Q: What does r2SCAN give for Cd$_{2}$SnPbAs$_{2}$Sb$_{2}$ [P1]?
A: The electronic density of states near the Fermi level (within about 0.4 eV) is 0.090 states/eV per atom and the energy of mixing ΔE$_{mix}$ (reference states: CdSnAsSb and CdPbAsSb, both in space group Cc) is -0.104 meV atom⁻¹.

Task: estimate the PBEsol result for the (001) surface of SrAuP [P2$_{1}$3] (6.5 Å slab).
Answer: surface energy σ 0.80 J/m²

Task: estimate the HSE12s result for scheelite-type GdVO$_{4}$.
Answer: maximum atom-resolved spin moment 6.968 μ_B

Q: What does evGW0@r2SCAN give for a neutral missing hydrogen atom (VH) (site 3 of 3) in SrMg$_{2}$H$_{6}$ [P4/mmm] (calculated in a cell of 72 atoms) (remark: doubtful)?
A: The calculated largest energy gap near the Fermi level is 2.505 eV.

Task: estimate the vdW-DF3-opt2 result for Sc$_{2}$Zr$_{3}$C$_{4}$ [C2/m].
Answer: calculated band-gap energy 0.00 eV

Task: estimate the r2SCAN result for the (10-10) surface of CaMgPt2Al2 [P-3m1] (3.8 Å film).
Answer: electronic density of states near the Fermi level (within about 0.2 eV) 0.500 states/eV per atom

Q: What does PBEsol give for the (100) surface of V$_{3}$Ru$_{4}$Ni [I4/mmm] (10.5 Å slab)?
A: The work function φ is 4.89 eV.

Task: estimate the vdW-DF3-opt1 result for Zr$_{5}$NiSb$_{3}$ [P6$_{3}$/mcm].
Answer: electronic density of states near the Fermi level (within about 0.4 eV) 0.683 states/eV per atom

Q: What does r2SCAN give for nitrogen replacing oxygen (NO) in LaYSbO$_{2}$ [I4mm] (1 of 10 replaced)?
A: The energy of substitution is 4.58 eV.

Task: estimate the HISS result for arsenic replacing germanium (AsGe) in SnCoGe [F$\bar{4}$3m] (1 of 8 replaced).
Answer: electronic density of states near the Fermi level (within about 0.4 eV) 0.324 states/eV per atom

Q: What does N12 give for Ga substituting for Zn (10-fold site) in LuZn12 [C2/m] (1 in 24)?
A: The electronic density of states near the Fermi level (within about 0.4 eV) is 0.215 states/eV per atom.

Task: estimate the r2SCAN result for the (010) surface of K$_{2}$PbSeTe [P2$_{1}$/m] (11.3 Å slab).
Answer: ionisation energy 4.16 eV

Q: What does TASK give for the (11$\bar{2}$0) surface of MgPbSnSe$_{3}$ [P3m1] (4.1 Å slab)?
A: The electron affinity is 2.12 eV.

Task: estimate the HSE06 result for Zr$_{4}$GaCo [I422].
Answer: elastic Debye temperature θ$_{D}$ 266.2 K

Task: estimate the r2SCAN+D3(BJ) result for As substituting for O (site 3 of 4) in SrBi2O4 [C2/m] (1 in 16).
Answer: energy of substitution 4.85 eV

Q: What does SevenNet-0 (machine-learned potential) give for silicon replacing arsenic (Si$_{As}$) (next to 2 As and 8 V) in V$_{5}$As$_{3}$ [C2/c] (1 of 12 replaced)?
A: The energy of substitution is -1.25 eV.

Q: What does PBEsol give for RuIr$_{2}$Co$_{2}$ [P$\bar{3}$m1]?
A: The calculated band-gap energy is 0.00 eV.

Task: estimate the PBEsol result for a neutral missing platinum atom (VPt) in Pt$_{2}$Au$_{13}$ [P$\bar{1}$] (Au-rich limit, 30-atom supercell).
Answer: formation energy E$_{f}$ 0.67 eV

Q: What does optPBE-vdW give for Sr$_{6}$Ga$_{9}$Al$_{14}$Zn [C222]?
A: The electronic density of states near the Fermi level (within about 0.4 eV) is 0.260 states/eV per atom.

Q: What does r2SCAN+rVV10 give for lead replacing gallium (PbGa) (14-fold site) in YRuGa$_{3}$ [Pm$\bar{3}$m] (1 of 18 replaced)?
A: The energy of substitution is -0.05 eV.

Q: What does PBEsol+DMFT give for MnCoO$_{4}$ [Imma]?
A: The largest persistent d-electron local moment in the paramagnet is 2.918 μ_B and the largest equal-time local magnetic moment of any d shell is 3.139 μ_B.

Q: What does MACE-MPA-0 (machine-learned potential) give for Sr2Ta2O7 [C2/m]?
A: The enthalpy of formation is -3.18 eV atom⁻¹.

Task: estimate the r2SCAN result for CuIr$_{3}$In$_{8}$ [Pm$\bar{3}$m].
Answer: calculated band-gap energy 0.00 eV

Task: estimate the HSE06 result for lead replacing tin (PbSn) in Mn$_{2}$AgSnSe$_{4}$ [I$\bar{4}$2m] (1 of 4 replaced).
Answer: total spin magnetic moment of the cell 0.000 μ_B and maximum atom-resolved spin moment 4.334 μ_B